With r2SCAN, we obtain for BaPd2AgIn4 (R-3m) an average volume of barium atoms by Bader partitioning of 31.2 Å3, an average volume of palladium atoms by Bader partitioning of 23.2 Å3, an average volume of silver atoms by Bader partitioning of 18.1 Å3 and an average volume of indium atoms by Bader partitioning of 24.4 Å3.
Calculations on Pt5Cu (Cmmm) with r2SCAN yield an average volume of platinum atoms by Bader partitioning of 15.7 Å3 and an average volume of copper atoms by Bader partitioning of 9.8 Å3.
Calculations on AlPt<sub>5</sub> (C2/m) with r2SCAN yield an average volume of platinum atoms by Bader partitioning of 17.0 Å3 and an average volume of aluminum atoms by Bader partitioning of 4.8 Å3.
Calculations on Ag(C8H6ON4S)(PF6) (Cm) with r2SCAN+rVV10 yield an average volume of silver atoms by Bader partitioning of 19.9 Å3, an average volume of carbon atoms by Bader partitioning of 9.1 Å3, an average volume of phosphorus atoms by Bader partitioning of 2.1 Å3, an average volume of oxygen atoms by Bader partitioning of 15.9 Å3, an average volume of nitrogen atoms by Bader partitioning of 13.1 Å3 and an average volume of hydrogen atoms by Bader partitioning of 5.3 Å3.
With r2SCAN, we obtain for Pr<sub>4</sub>Na<sub>5</sub>Ge<sub>4</sub>O<sub>16</sub>F (I-4) an average volume of sodium atoms by Bader partitioning of 9.2 Å3, an average volume of praseodymium atoms by Bader partitioning of 16.5 Å3, an average volume of germanium atoms by Bader partitioning of 7.9 Å3, an average volume of oxygen atoms by Bader partitioning of 16.4 Å3 and an average volume of fluorine atoms by Bader partitioning of 12.9 Å3.
With r2SCAN, we obtain for CmSF (P4/nmm) an average Bader volume of Cm of 17.3 Å3, an average volume of sulfur atoms by Bader partitioning of 23.9 Å3 and an average volume of fluorine atoms by Bader partitioning of 11.4 Å3.
Calculations on PuYNaCl<sub>6</sub> (P-31c) with r2SCAN+U yield an average volume of sodium atoms by Bader partitioning of 9.1 Å3, an average volume of yttrium atoms by Bader partitioning of 14.1 Å3, an average volume of plutonium atoms by Bader partitioning of 25.0 Å3 and an average volume of chlorine atoms by Bader partitioning of 34.6 Å3.
With r2SCAN, we obtain for Zn<sub>2</sub>Au<sub>2</sub>CaBa (P-3m1) an average volume of barium atoms by Bader partitioning of 28.9 Å3, an average volume of calcium atoms by Bader partitioning of 13.4 Å3, an average volume of gold atoms by Bader partitioning of 32.3 Å3 and an average volume of zinc atoms by Bader partitioning of 20.4 Å3.
With r2SCAN+rVV10, we obtain for CeNBr (P4/nmm) an average volume of cerium atoms by Bader partitioning of 17.7 Å3, an average volume of nitrogen atoms by Bader partitioning of 12.2 Å3 and an average volume of bromine atoms by Bader partitioning of 31.8 Å3.
Calculations on MoAgSr<sub>2</sub>O<sub>6</sub> (P2<sub>1</sub>/c) with r2SCAN yield an average volume of silver atoms by Bader partitioning of 14.8 Å3, an average volume of strontium atoms by Bader partitioning of 16.1 Å3, an average volume of molybdenum atoms by Bader partitioning of 8.4 Å3 and an average volume of oxygen atoms by Bader partitioning of 13.3 Å3.
With r2SCAN+rVV10, we obtain for AmSe<sub>2</sub>I<sub>2</sub> (P-1) an average volume of americium atoms by Bader partitioning of 20.7 Å3, an average volume of selenium atoms by Bader partitioning of 31.3 Å3 and an average volume of iodine atoms by Bader partitioning of 45.6 Å3.
Calculations on LaScPd5Si2 (P4/mmm) with r2SCAN yield an average volume of lanthanum atoms by Bader partitioning of 18.3 Å3, an average volume of scandium atoms by Bader partitioning of 11.9 Å3, an average volume of palladium atoms by Bader partitioning of 19.2 Å3 and an average volume of silicon atoms by Bader partitioning of 14.6 Å3.